{"formula": "(100)-oriented orthorhombic osmium diboride surface", "sg": "Pmmn", "case": "8.7 Å thick film", "xc": "DFT (PBEsol)", "remark": "doubtful: it includes the strain energy of another functional's geometry", "E_surf [J m-2]": 2.73}
{"formula": "HfGeO4", "sg": "I-4m2", "case": "(100) surface, 7.7 Å film", "xc": "WC", "remark": "doubtful: it includes the strain energy of another functional's geometry", "E_surf [J m-2]": 0.99}
{"formula": "(100)-oriented ZrFePdSi2 surface", "sg": "I-4m2", "case": "5.8 Å thick film", "xc": "DFT (PBE)", "remark": "doubtful", "E_surf [J m-2]": 2.09}
{"formula": "(001)-oriented Ti3CN2 surface", "sg": "Immm", "case": "9.0 Å thick film", "xc": "r2SCAN meta-GGA", "remark": "doubtful: it includes the strain energy of another functional's geometry", "E_surf [J m-2]": 2.89}
{"formula": "vacancy-ordered double perovskite cesium hexachloromolybdate(IV)", "sg": "Fm-3m", "case": "(111) surface, 6.1 Å thick film", "xc": "DFT (PBE)", "E_surf [J m-2]": 0.06}
{"formula": "(10-10)-oriented BaSr2O3 surface", "sg": "P-3m1", "case": "12.8 Å thick film", "xc": "MACE-MPA-0 (machine-learned potential)", "E_surf [J m-2]": 1.17}
{"formula": "Cd2SSe", "sg": "R3m", "case": "(11-20) surface, 8.4 Å film", "xc": "DFT (PBEsol)", "E_surf [J m-2]": 0.36}
{"formula": "low cristobalite (silica)", "case": "(100) surface, 5.1 Å thick film", "experiment": "SiO2 (phase not stated): mean surface energy = 0.287 J/m² (surface free energy in vacuo)", "xc": "PET-OMAD-S (machine-learned potential)", "E_surf [J m-2]": 0.67}
{"formula": "(001)-oriented AgAl3 surface", "sg": "C2/m", "case": "14.4 Å thick film", "xc": "PET-OMat-S (machine-learned potential)", "E_surf [J m-2]": 0.79}
{"formula": "(010)-oriented W3Mo surface", "sg": "Immm", "case": "6.7 Å thick film", "xc": "SevenNet-l3i5 (machine-learned potential)", "E_surf [J m-2]": 2.91}
{"formula": "(11-20)-oriented NaBeAs surface", "sg": "P63/mmc", "case": "7.6 Å thick film", "xc": "PET-OMat-S (machine-learned potential)", "E_surf [J m-2]": 0.79}
{"formula": "Fe2CoPd", "sg": "P4/mmm", "case": "(110) surface, 7.8 Å film", "xc": "r2SCAN meta-GGA", "remark": "doubtful: it includes the strain energy of another functional's geometry", "E_surf [J m-2]": 2.21}